Relaxed structures from a DFT study of P on Se's site in free-standing monolayer WSe2 (2H) under 2% biaxial tension

They can include metastable forms and reference structures, such as a clean host or a free molecule. Learned potentials proposed many of the starting structures, and made any amorphous part.

A slab (PSe71W36, charge -1), relaxed in HSE06:
108
Lattice="20.1177 0 0 -10.0589 17.4225 0 0 0 19" pbc="T T F"
Se 0 1.936 7.817
Se 3.356 1.927 7.882
Se 6.707 1.933 7.9
Se 10.059 1.934 7.905
Se 13.412 1.933 7.9
Se 16.763 1.927 7.883
Se -1.671 4.846 7.883
Se 1.671 4.846 7.883
Se 5.029 4.839 7.894
Se 8.382 4.838 7.905
Se 11.736 4.838 7.905
Se 15.09 4.839 7.895
Se -3.351 7.745 7.9
Se 3.351 7.745 7.9
Se 6.704 7.744 7.905
Se 10.059 7.743 7.906
Se 13.414 7.744 7.905
Se 0 7.75 7.894
Se -5.028 10.648 7.905
Se -1.676 10.65 7.905
Se 1.676 10.649 7.905
Se 5.028 10.648 7.905
Se 8.381 10.648 7.905
Se 11.737 10.648 7.905
Se -6.703 13.552 7.9
Se -3.35 13.55 7.905
Se 0 13.551 7.906
Se 3.351 13.55 7.905
Se 6.703 13.552 7.9
Se 10.059 13.552 7.894
Se -8.374 16.456 7.883
Se -5.023 16.451 7.894
Se -1.674 16.453 7.905
Se 1.675 16.453 7.905
Se 5.024 16.451 7.895
Se 8.373 16.456 7.883
W 0 0.044 9.502
W 10.059 -0.001 9.544
W -1.638 2.882 9.502
W 1.639 2.881 9.502
W 5.024 2.903 9.528
W 8.381 2.901 9.541
W 11.737 2.901 9.542
W 15.095 2.903 9.529
W -3.349 5.803 9.529
W 0 5.812 9.524
W 3.35 5.803 9.528
W 6.702 5.805 9.538
W 10.059 5.807 9.543
W 13.416 5.805 9.539
W -5.026 8.711 9.542
W -1.673 8.711 9.539
W 1.674 8.711 9.539
W 5.026 8.711 9.541
W 8.382 8.712 9.543
W 11.736 8.712 9.543
W -6.704 11.618 9.541
W -3.352 11.615 9.544
W 0 11.616 9.544
W 3.352 11.615 9.544
W 6.704 11.618 9.541
W 10.059 11.62 9.539
W -8.385 14.524 9.528
W -5.028 14.522 9.539
W -1.675 14.518 9.544
W 1.676 14.518 9.544
W 5.028 14.521 9.539
W 8.385 14.524 9.529
W -6.702 17.42 9.523
W -3.354 17.42 9.538
W 3.355 17.42 9.54
W 6.703 17.42 9.524
P 0.001 1.935 11.058
Se 3.318 1.938 11.154
Se 6.693 1.936 11.174
Se 10.059 1.936 11.18
Se 13.425 1.936 11.175
Se 16.802 1.939 11.155
Se -1.661 4.807 11.155
Se 1.662 4.807 11.154
Se 5.018 4.832 11.17
Se 8.379 4.838 11.178
Se 11.739 4.838 11.178
Se 15.1 4.833 11.17
Se -3.347 7.733 11.175
Se 0 7.734 11.174
Se 3.347 7.732 11.174
Se 6.702 7.741 11.178
Se 10.059 7.743 11.18
Se 13.415 7.741 11.178
Se -5.029 10.647 11.18
Se -1.676 10.644 11.181
Se 1.676 10.644 11.18
Se 5.029 10.647 11.18
Se 8.383 10.651 11.178
Se 11.735 10.651 11.178
Se -6.712 13.562 11.174
Se -3.355 13.553 11.18
Se 0 13.551 11.183
Se 3.355 13.552 11.181
Se 6.712 13.562 11.174
Se 10.059 13.564 11.17
Se -8.403 16.484 11.154
Se -5.038 16.46 11.174
Se -1.679 16.456 11.18
Se 1.679 16.456 11.181
Se 5.038 16.459 11.175
Se 8.403 16.483 11.155

A slab (PSe71W36, charge -2, net moment 1 μB), relaxed in r2SCAN+rVV10:
108
Lattice="20.191 0 0 -10.0955 17.4859 0 0 0 19" pbc="T T F"
Se 0.002 1.943 7.821
Se 3.366 1.935 7.89
Se 6.73 1.939 7.9
Se 10.095 1.941 7.901
Se 13.462 1.939 7.897
Se 16.828 1.935 7.887
Se -1.674 4.858 7.888
Se 1.677 4.858 7.889
Se 5.045 4.854 7.897
Se 8.413 4.854 7.901
Se 11.779 4.855 7.9
Se 15.147 4.854 7.894
Se -3.362 7.771 7.897
Se 0.001 7.773 7.894
Se 3.363 7.77 7.898
Se 6.729 7.77 7.901
Se 10.096 7.771 7.901
Se 13.464 7.771 7.901
Se -5.047 10.686 7.901
Se -1.682 10.685 7.9
Se 1.683 10.685 7.899
Se 5.047 10.684 7.9
Se 8.413 10.687 7.9
Se 11.78 10.688 7.902
Se -6.728 13.602 7.899
Se -3.364 13.6 7.902
Se -0.001 13.599 7.9
Se 3.365 13.599 7.899
Se 6.73 13.602 7.898
Se 10.097 13.603 7.895
Se -8.405 16.519 7.892
Se -5.043 16.512 7.896
Se -1.681 16.513 7.901
Se 1.681 16.513 7.899
Se 5.045 16.511 7.892
Se 8.409 16.518 7.888
W 3.371 0 9.531
W 10.095 -0.001 9.539
W 0.001 0.051 9.513
W -1.638 2.887 9.512
W 1.641 2.888 9.514
W 5.042 2.91 9.533
W 8.411 2.912 9.54
W 11.78 2.911 9.538
W 15.151 2.911 9.529
W -3.36 5.824 9.53
W 0.002 5.829 9.528
W 3.359 5.824 9.532
W 6.728 5.826 9.537
W 10.096 5.827 9.539
W 13.465 5.824 9.536
W -5.042 8.742 9.538
W -1.681 8.74 9.537
W 1.682 8.741 9.537
W 5.044 8.74 9.538
W 8.413 8.743 9.539
W 11.779 8.743 9.539
W -6.727 11.661 9.539
W -3.364 11.656 9.539
W 0.001 11.656 9.539
W 3.365 11.656 9.538
W 6.729 11.66 9.538
W 10.095 11.663 9.537
W -8.414 14.576 9.532
W -5.047 14.573 9.539
W -1.681 14.571 9.54
W 1.682 14.57 9.538
W 5.047 14.574 9.535
W 8.416 14.577 9.53
W -3.365 17.483 9.539
W 3.368 17.482 9.535
W 6.727 17.483 9.527
P 0 1.942 11.069
Se 3.334 1.945 11.164
Se 6.722 1.942 11.177
Se 10.096 1.942 11.177
Se 13.471 1.941 11.173
Se 16.859 1.945 11.159
Se -1.668 4.826 11.16
Se 1.669 4.827 11.162
Se 15.153 4.85 11.17
Se 5.038 4.851 11.171
Se 8.412 4.855 11.177
Se 11.782 4.855 11.175
Se -3.359 7.762 11.175
Se 0 7.764 11.174
Se 3.361 7.762 11.175
Se 6.728 7.77 11.176
Se 10.096 7.771 11.177
Se 13.465 7.768 11.174
Se -5.047 10.684 11.178
Se -1.681 10.683 11.176
Se 1.683 10.684 11.176
Se 5.047 10.685 11.176
Se 8.413 10.689 11.176
Se 11.778 10.689 11.175
Se -6.734 13.608 11.177
Se -3.365 13.6 11.178
Se 0.001 13.598 11.178
Se 3.367 13.6 11.175
Se 6.735 13.609 11.173
Se 10.095 13.611 11.172
Se -8.431 16.542 11.161
Se -5.052 16.517 11.177
Se -1.682 16.513 11.179
Se 1.685 16.514 11.176
Se 5.053 16.516 11.174
Se 8.432 16.54 11.16

A slab (PSe71W36, charge +1, net moment 2 μB), relaxed in HSE06:
108
Lattice="20.1177 0 0 -10.0589 17.4225 0 0 0 19" pbc="T T F"
Se 0.002 1.939 7.835
Se 3.369 1.921 7.871
Se 6.709 1.933 7.882
Se 10.06 1.937 7.883
Se 13.407 1.931 7.881
Se 16.747 1.923 7.87
Se 5.03 4.842 7.88
Se 8.384 4.837 7.883
Se 11.732 4.839 7.883
Se 15.091 4.842 7.882
Se -1.671 4.855 7.874
Se 1.67 4.859 7.873
Se -3.356 7.75 7.882
Se 3.355 7.748 7.882
Se 6.704 7.744 7.884
Se 10.06 7.746 7.884
Se 13.413 7.741 7.884
Se 0.001 7.759 7.878
Se -5.028 10.65 7.883
Se -1.675 10.648 7.883
Se 5.031 10.65 7.883
Se 8.384 10.644 7.883
Se 11.733 10.647 7.884
Se 1.674 10.651 7.883
Se -6.699 13.544 7.881
Se -3.353 13.549 7.883
Se 3.351 13.546 7.882
Se 6.698 13.546 7.881
Se 0.001 13.553 7.883
Se 10.06 13.554 7.882
Se -8.368 16.448 7.872
Se -1.672 16.45 7.882
Se 8.366 16.444 7.87
Se -5.017 16.45 7.879
Se 1.67 16.452 7.882
Se 5.02 16.45 7.88
W 10.057 0.002 9.524
W 20.113 -0.001 9.502
W 1.685 2.906 9.503
W 5.03 2.903 9.517
W 8.383 2.9 9.523
W 11.737 2.903 9.523
W 15.084 2.902 9.517
W 18.435 2.9 9.503
W -3.347 5.813 9.518
W -0.001 5.828 9.518
W 3.349 5.809 9.517
W 6.708 5.806 9.522
W 10.057 5.81 9.524
W 13.411 5.803 9.522
W -5.031 8.716 9.524
W -1.678 8.712 9.523
W 1.68 8.716 9.523
W 5.028 8.716 9.524
W 8.381 8.708 9.524
W 11.739 8.711 9.524
W -3.35 11.615 9.524
W -0.001 11.62 9.524
W 3.351 11.612 9.524
W 6.708 11.614 9.523
W 10.057 11.618 9.522
W 13.412 11.611 9.524
W -8.372 14.519 9.517
W -5.028 14.519 9.523
W -1.676 14.515 9.524
W 1.678 14.518 9.524
W 5.024 14.517 9.522
W 8.374 14.516 9.517
W -6.695 17.413 9.517
W -3.345 17.419 9.522
W 3.345 17.417 9.522
W 6.7 17.417 9.516
P 0.003 1.941 10.899
Se 3.354 1.927 11.152
Se 6.704 1.934 11.161
Se 10.06 1.938 11.164
Se 13.412 1.931 11.161
Se 16.763 1.929 11.153
Se -1.668 4.838 11.151
Se 1.667 4.842 11.152
Se 5.027 4.84 11.159
Se 8.383 4.837 11.163
Se 11.733 4.839 11.163
Se 15.094 4.839 11.158
Se -3.355 7.745 11.163
Se 3.354 7.743 11.162
Se 6.703 7.742 11.163
Se 10.06 7.746 11.164
Se 13.414 7.74 11.163
Se 0.002 7.755 11.164
Se -5.028 10.649 11.165
Se -1.675 10.647 11.165
Se 1.674 10.649 11.165
Se 5.031 10.65 11.165
Se 8.384 10.645 11.163
Se 11.732 10.648 11.163
Se -6.703 13.548 11.163
Se -3.354 13.55 11.164
Se 3.352 13.547 11.165
Se 0.002 13.553 11.165
Se 6.701 13.55 11.162
Se 10.06 13.558 11.157
Se -8.382 16.46 11.151
Se -5.021 16.453 11.163
Se -1.673 16.451 11.165
Se 1.672 16.453 11.165
Se 5.025 16.453 11.161
Se 8.379 16.456 11.152

A slab (PSe71W36, net moment 1 μB), relaxed in HSE06:
108
Lattice="20.1177 0 0 -10.0589 17.4225 0 0 0 19" pbc="T T F"
Se 0 1.936 7.837
Se 3.367 1.923 7.875
Se 6.712 1.933 7.883
Se 10.059 1.935 7.884
Se 13.407 1.933 7.884
Se 16.751 1.923 7.875
Se 5.028 4.839 7.883
Se 8.383 4.839 7.885
Se 11.736 4.839 7.885
Se 15.09 4.839 7.883
Se -1.673 4.858 7.875
Se 1.673 4.858 7.875
Se -3.353 7.749 7.884
Se 3.354 7.749 7.884
Se 6.706 7.743 7.885
Se 10.059 7.743 7.884
Se 13.412 7.743 7.885
Se 0 7.756 7.881
Se -5.029 10.647 7.884
Se 5.029 10.647 7.884
Se 8.383 10.647 7.885
Se 11.736 10.647 7.885
Se -1.676 10.651 7.884
Se 1.677 10.651 7.884
Se -6.701 13.547 7.883
Se -3.35 13.549 7.884
Se 3.35 13.549 7.884
Se 6.701 13.547 7.884
Se 0 13.551 7.884
Se 10.059 13.553 7.883
Se -8.364 16.448 7.875
Se -5.019 16.448 7.881
Se 5.019 16.448 7.881
Se 8.365 16.448 7.876
Se -1.673 16.453 7.884
Se 1.673 16.453 7.884
W 10.059 0 9.524
W -1.679 2.905 9.505
W 1.679 2.905 9.505
W 5.033 2.899 9.518
W 8.384 2.903 9.523
W 11.734 2.903 9.523
W 15.085 2.899 9.518
W -3.351 5.812 9.518
W 0 5.822 9.519
W 3.351 5.812 9.518
W 6.704 5.806 9.522
W 10.059 5.808 9.523
W 13.414 5.806 9.522
W -5.029 8.713 9.523
W -1.676 8.716 9.523
W 1.677 8.716 9.523
W 5.03 8.713 9.523
W 8.383 8.711 9.523
W 11.735 8.711 9.523
W -6.704 11.614 9.523
W -3.353 11.615 9.524
W 0 11.617 9.524
W 3.353 11.615 9.524
W 6.705 11.614 9.523
W 10.059 11.617 9.522
W -8.377 14.518 9.518
W -5.025 14.516 9.522
W -1.675 14.518 9.523
W 1.675 14.518 9.524
W 5.025 14.516 9.523
W 8.377 14.518 9.518
W -10.059 17.42 9.505
W -6.693 17.415 9.519
W -3.348 17.42 9.522
W 3.349 17.42 9.523
W 6.693 17.415 9.519
P 0 1.936 10.897
Se 3.352 1.929 11.152
Se 6.707 1.934 11.16
Se 10.059 1.936 11.163
Se 13.411 1.934 11.161
Se 16.766 1.929 11.152
Se -1.67 4.842 11.152
Se 1.67 4.841 11.152
Se 5.025 4.837 11.158
Se 8.382 4.84 11.161
Se 11.736 4.84 11.161
Se 15.093 4.837 11.158
Se -3.352 7.745 11.161
Se 3.352 7.745 11.161
Se 6.706 7.742 11.161
Se 10.059 7.743 11.162
Se 13.412 7.742 11.161
Se 0 7.752 11.162
Se -5.029 10.647 11.163
Se -1.676 10.649 11.163
Se 1.677 10.649 11.163
Se 5.03 10.647 11.163
Se 8.383 10.648 11.161
Se 11.735 10.648 11.161
Se -3.351 13.549 11.163
Se 3.351 13.549 11.163
Se -6.704 13.55 11.161
Se 0 13.551 11.163
Se 6.704 13.55 11.161
Se 10.059 13.556 11.158
Se -8.377 16.459 11.152
Se -5.022 16.45 11.162
Se -1.674 16.453 11.163
Se 1.675 16.453 11.163
Se 5.022 16.45 11.162
Se 8.378 16.459 11.152

A slab (PSe71W36, charge -1), relaxed in HSE06:
108
Lattice="20.1177 0 0 -10.0589 17.4225 0 0 0 19" pbc="T T F"
Se 0 1.936 7.816
Se 3.356 1.927 7.882
Se 6.707 1.933 7.9
Se 10.059 1.934 7.906
Se 13.411 1.933 7.9
Se 16.762 1.927 7.882
Se -1.671 4.846 7.882
Se 1.671 4.846 7.882
Se 5.029 4.839 7.895
Se 8.382 4.838 7.905
Se 11.736 4.838 7.906
Se 15.089 4.839 7.895
Se -3.351 7.746 7.9
Se 3.351 7.746 7.9
Se 6.704 7.744 7.905
Se 10.059 7.743 7.907
Se 13.414 7.744 7.905
Se 0 7.751 7.895
Se -5.028 10.648 7.906
Se -1.676 10.65 7.906
Se 1.676 10.65 7.906
Se 5.028 10.648 7.906
Se 8.381 10.648 7.905
Se 11.737 10.648 7.905
Se -6.703 13.551 7.9
Se -3.35 13.55 7.906
Se 0 13.551 7.908
Se 3.35 13.55 7.906
Se 6.703 13.551 7.9
Se 10.059 13.552 7.895
Se -8.374 16.456 7.882
Se -5.023 16.451 7.894
Se -1.674 16.453 7.906
Se 1.675 16.453 7.906
Se 5.023 16.451 7.895
Se 8.374 16.456 7.882
W 0 0.044 9.501
W 10.059 -0.001 9.545
W -1.638 2.882 9.501
W 1.638 2.881 9.501
W 5.024 2.903 9.528
W 8.381 2.901 9.542
W 11.737 2.901 9.542
W 15.094 2.903 9.529
W -3.349 5.803 9.529
W 0 5.812 9.523
W 3.349 5.803 9.528
W 6.702 5.805 9.539
W 10.059 5.806 9.543
W 13.416 5.805 9.539
W -5.026 8.711 9.542
W -1.674 8.711 9.539
W 1.674 8.711 9.539
W 5.026 8.711 9.542
W 8.382 8.712 9.543
W 11.736 8.712 9.543
W -6.704 11.618 9.542
W -3.352 11.615 9.544
W 0 11.616 9.545
W 3.352 11.615 9.545
W 6.704 11.618 9.542
W 10.059 11.619 9.539
W -8.384 14.524 9.528
W -5.028 14.521 9.539
W -1.675 14.518 9.545
W 1.676 14.518 9.545
W 5.028 14.521 9.539
W 8.385 14.524 9.528
W -6.702 17.42 9.523
W -3.354 17.42 9.539
W 3.354 17.42 9.539
W 6.702 17.42 9.523
P 0 1.936 11.057
Se 3.317 1.939 11.154
Se 6.693 1.936 11.174
Se 10.059 1.936 11.181
Se 13.425 1.936 11.175
Se 16.801 1.939 11.154
Se -1.661 4.807 11.154
Se 1.661 4.807 11.154
Se 5.018 4.833 11.17
Se 8.378 4.838 11.179
Se 11.74 4.838 11.179
Se 15.1 4.833 11.17
Se -3.347 7.732 11.175
Se 0 7.734 11.174
Se 3.347 7.732 11.175
Se 6.702 7.741 11.179
Se 10.059 7.743 11.181
Se 13.416 7.741 11.179
Se -5.029 10.647 11.181
Se -1.676 10.644 11.181
Se 1.676 10.644 11.181
Se 5.03 10.647 11.181
Se 8.383 10.651 11.179
Se 11.735 10.652 11.179
Se -6.712 13.562 11.174
Se -3.355 13.553 11.181
Se 0 13.551 11.184
Se 3.356 13.553 11.181
Se 6.712 13.562 11.175
Se 10.059 13.565 11.17
Se -8.403 16.484 11.154
Se -5.038 16.459 11.174
Se -1.679 16.456 11.181
Se 1.679 16.456 11.181
Se 5.038 16.459 11.174
Se 8.403 16.484 11.154

A slab (PSe71W36, charge +1), relaxed in rev-vdW-DF2:
108
Lattice="20.2228 0 0 -10.1114 17.5135 0 0 0 19" pbc="T T F"
Se 0 1.946 7.82
Se 3.387 1.934 7.864
Se 6.752 1.942 7.862
Se 10.111 1.946 7.858
Se 13.471 1.942 7.863
Se 16.836 1.934 7.864
Se -1.682 4.885 7.864
Se 1.682 4.885 7.865
Se 5.056 4.866 7.865
Se 8.427 4.867 7.86
Se 11.795 4.866 7.86
Se 15.166 4.866 7.865
Se -3.373 7.795 7.863
Se 0 7.799 7.862
Se 3.372 7.795 7.862
Se 6.742 7.784 7.86
Se 10.111 7.784 7.86
Se 13.48 7.785 7.86
Se -5.055 10.703 7.859
Se -1.685 10.709 7.858
Se 1.685 10.709 7.858
Se 5.055 10.703 7.859
Se 8.427 10.701 7.86
Se 11.796 10.701 7.86
Se -6.732 13.614 7.862
Se -3.365 13.619 7.858
Se 0 13.622 7.858
Se 3.365 13.619 7.859
Se 6.732 13.614 7.862
Se 10.111 13.621 7.865
Se -8.407 16.533 7.864
Se -5.043 16.533 7.862
Se -1.68 16.538 7.858
Se 1.68 16.538 7.858
Se 5.042 16.533 7.862
Se 8.407 16.533 7.865
W 10.111 0 9.518
W 1.696 2.924 9.519
W 5.069 2.913 9.517
W 8.432 2.921 9.518
W 11.791 2.92 9.518
W 15.155 2.913 9.517
W 18.526 2.926 9.518
W 6.74 5.838 9.518
W 10.111 5.839 9.518
W 13.482 5.838 9.518
W -3.371 5.851 9.517
W 0 5.861 9.524
W 3.371 5.852 9.517
W -5.06 8.761 9.518
W -1.688 8.767 9.519
W 1.687 8.767 9.519
W 5.06 8.761 9.519
W 8.426 8.757 9.518
W 11.796 8.757 9.518
W -6.74 11.67 9.518
W -3.37 11.676 9.518
W 0 11.679 9.518
W 3.37 11.676 9.518
W 6.739 11.67 9.519
W 10.111 11.676 9.519
W -8.414 14.587 9.517
W -5.048 14.588 9.519
W -1.683 14.593 9.518
W 1.683 14.593 9.518
W 5.048 14.588 9.519
W 8.414 14.587 9.518
W -6.722 17.502 9.523
W -3.361 17.51 9.519
W 3.36 17.511 9.519
W 6.721 17.502 9.524
W 10.112 17.502 9.519
P 0 1.946 10.863
Se 3.389 1.937 11.17
Se 6.754 1.942 11.176
Se 10.111 1.946 11.179
Se 13.469 1.943 11.176
Se 16.834 1.937 11.171
Se -1.686 4.885 11.171
Se 1.686 4.885 11.17
Se 5.057 4.866 11.174
Se 8.427 4.866 11.177
Se 11.795 4.866 11.177
Se 15.165 4.866 11.174
Se -3.374 7.796 11.176
Se 0 7.807 11.18
Se 3.374 7.797 11.177
Se 6.742 7.784 11.177
Se 10.111 7.784 11.176
Se 13.48 7.785 11.177
Se -5.056 10.703 11.179
Se -1.686 10.71 11.178
Se 1.685 10.71 11.178
Se 5.055 10.703 11.179
Se 8.427 10.701 11.177
Se 11.796 10.701 11.177
Se -6.731 13.612 11.177
Se -3.364 13.618 11.178
Se 0 13.622 11.177
Se 3.364 13.618 11.178
Se 6.731 13.612 11.177
Se 10.111 13.62 11.174
Se -8.409 16.529 11.17
Se -5.036 16.529 11.179
Se -1.679 16.537 11.178
Se 1.678 16.537 11.178
Se 5.036 16.529 11.18
Se 8.409 16.53 11.171

A slab (PSe71W36, net moment 1 μB), relaxed in rev-vdW-DF2:
108
Lattice="20.2228 0 0 -10.1114 17.5135 0 0 0 19" pbc="T T F"
Se 0 1.946 7.813
Se 3.381 1.936 7.861
Se 6.747 1.943 7.868
Se 10.112 1.945 7.87
Se 13.476 1.942 7.869
Se 16.841 1.934 7.863
Se -1.681 4.88 7.862
Se 1.68 4.881 7.863
Se 5.054 4.865 7.868
Se 8.426 4.865 7.87
Se 11.797 4.864 7.87
Se 15.168 4.864 7.868
Se -3.37 7.79 7.868
Se 0 7.796 7.866
Se 3.371 7.791 7.869
Se 6.741 7.784 7.87
Se 10.111 7.784 7.87
Se 13.482 7.784 7.87
Se -5.055 10.703 7.869
Se -1.685 10.707 7.869
Se 1.686 10.707 7.869
Se 5.055 10.703 7.87
Se 8.426 10.703 7.87
Se 11.796 10.703 7.87
Se -6.735 13.618 7.868
Se -3.367 13.619 7.868
Se 0 13.622 7.869
Se 3.367 13.62 7.869
Se 6.735 13.618 7.869
Se 10.111 13.623 7.868
Se -8.411 16.537 7.862
Se -5.046 16.535 7.865
Se -1.682 16.538 7.869
Se 1.681 16.538 7.869
Se 5.045 16.534 7.867
Se 8.41 16.536 7.863
W 0 0.008 9.51
W 10.111 -0.001 9.528
W -1.678 2.914 9.511
W 1.677 2.916 9.51
W 5.059 2.915 9.521
W 8.427 2.918 9.527
W 11.795 2.918 9.527
W 15.164 2.914 9.522
W -3.368 5.843 9.521
W 3.368 5.843 9.521
W 6.739 5.837 9.526
W 10.111 5.838 9.527
W 13.484 5.837 9.526
W -0.001 5.853 9.522
W -5.055 8.758 9.527
W -1.685 8.762 9.526
W 1.685 8.762 9.526
W 5.056 8.759 9.528
W 8.426 8.757 9.528
W 11.797 8.757 9.527
W -6.739 11.675 9.527
W -3.37 11.676 9.527
W 0 11.677 9.528
W 3.37 11.676 9.528
W 6.74 11.674 9.528
W 10.111 11.678 9.526
W -8.42 14.594 9.52
W -5.051 14.592 9.526
W -1.684 14.594 9.528
W 1.684 14.594 9.528
W 5.051 14.591 9.527
W 8.42 14.593 9.522
W -6.728 17.507 9.521
W -3.366 17.511 9.526
W 3.366 17.51 9.527
W 6.728 17.506 9.523
P -0.001 1.946 10.941
Se 3.367 1.941 11.172
Se 6.742 1.944 11.183
Se 10.111 1.946 11.186
Se 13.481 1.944 11.184
Se 16.856 1.941 11.173
Se -1.679 4.864 11.173
Se 1.678 4.865 11.172
Se 5.051 4.862 11.179
Se 8.425 4.865 11.184
Se 11.798 4.865 11.184
Se 15.172 4.862 11.18
Se -3.369 7.785 11.183
Se 0 7.793 11.185
Se 3.369 7.786 11.183
Se 6.74 7.783 11.185
Se 10.112 7.784 11.185
Se 13.483 7.783 11.184
Se -5.055 10.703 11.185
Se -1.685 10.705 11.186
Se 1.685 10.705 11.186
Se 5.056 10.703 11.187
Se 8.427 10.704 11.185
Se 11.796 10.704 11.184
Se -6.738 13.622 11.182
Se -3.368 13.62 11.185
Se 0 13.621 11.186
Se 3.368 13.62 11.187
Se 6.739 13.621 11.184
Se 10.112 13.627 11.18
Se -8.423 16.547 11.171
Se -5.049 16.536 11.184
Se -1.684 16.539 11.185
Se 1.682 16.539 11.186
Se 5.048 16.536 11.185
Se 8.423 16.546 11.172

A slab (PSe71W36, charge -1), relaxed in rev-vdW-DF2:
108
Lattice="20.2228 0 0 -10.1114 17.5135 0 0 0 19" pbc="T T F"
Se 0 1.946 7.795
Se 3.372 1.939 7.864
Se 6.743 1.942 7.881
Se 10.112 1.944 7.887
Se 13.48 1.942 7.882
Se 16.85 1.938 7.865
Se -1.679 4.871 7.865
Se 1.679 4.871 7.865
Se 5.055 4.865 7.875
Se 8.426 4.863 7.886
Se 11.797 4.863 7.887
Se 15.168 4.864 7.876
Se -3.368 7.786 7.881
Se 0 7.792 7.876
Se 3.368 7.787 7.882
Se 6.739 7.785 7.887
Se 10.111 7.784 7.888
Se 13.484 7.785 7.887
Se -5.054 10.703 7.887
Se -1.684 10.705 7.888
Se 1.685 10.706 7.888
Se 5.054 10.704 7.888
Se 8.424 10.704 7.887
Se 11.798 10.704 7.887
Se -6.737 13.622 7.881
Se -3.367 13.62 7.888
Se 0 13.621 7.89
Se 3.367 13.621 7.889
Se 6.737 13.622 7.882
Se 10.112 13.623 7.876
Se -8.418 16.543 7.864
Se -5.049 16.537 7.875
Se -1.683 16.538 7.888
Se 1.683 16.538 7.888
Se 5.049 16.536 7.877
Se 8.417 16.543 7.866
W 0.001 0.048 9.503
W 3.375 -0.002 9.523
W 10.111 -0.001 9.546
W -1.644 2.894 9.504
W 1.643 2.896 9.504
W 5.051 2.918 9.528
W 8.425 2.916 9.542
W 11.798 2.916 9.543
W 15.172 2.917 9.529
W -3.367 5.834 9.529
W 0 5.842 9.524
W 3.367 5.834 9.528
W 6.737 5.836 9.539
W 10.111 5.837 9.543
W 13.486 5.835 9.539
W -5.052 8.757 9.542
W -1.682 8.757 9.54
W 1.682 8.757 9.54
W 5.052 8.757 9.543
W 8.426 8.757 9.544
W 11.797 8.757 9.543
W -6.739 11.679 9.542
W -3.37 11.676 9.545
W 0 11.677 9.547
W 3.37 11.676 9.546
W 6.739 11.679 9.543
W 10.111 11.681 9.539
W -8.427 14.601 9.528
W -5.054 14.597 9.539
W -1.684 14.594 9.547
W 1.684 14.594 9.547
W 5.054 14.597 9.541
W 8.428 14.6 9.529
W -3.372 17.511 9.539
W 3.371 17.51 9.541
W 6.737 17.511 9.525
P 0 1.946 11.073
Se 3.337 1.949 11.172
Se 6.728 1.946 11.193
Se 10.111 1.946 11.201
Se 13.494 1.946 11.195
Se 16.887 1.95 11.173
Se -1.671 4.833 11.173
Se 1.671 4.834 11.173
Se 5.044 4.858 11.188
Se 8.422 4.863 11.198
Se 11.8 4.863 11.198
Se 15.179 4.858 11.189
Se -3.364 7.773 11.194
Se 0 7.775 11.194
Se 3.365 7.773 11.194
Se 6.738 7.781 11.198
Se 10.112 7.784 11.2
Se 13.485 7.781 11.198
Se -5.056 10.702 11.2
Se -1.685 10.699 11.201
Se 1.685 10.7 11.202
Se 5.056 10.703 11.201
Se 8.427 10.707 11.198
Se 11.796 10.708 11.197
Se -6.746 13.632 11.194
Se -3.373 13.623 11.201
Se 0 13.621 11.205
Se 3.373 13.623 11.202
Se 6.747 13.632 11.195
Se 10.112 13.636 11.188
Se -5.064 16.546 11.193
Se -1.689 16.542 11.201
Se 1.687 16.542 11.202
Se 5.063 16.545 11.195
Se -8.445 16.57 11.172
Se 8.447 16.569 11.173
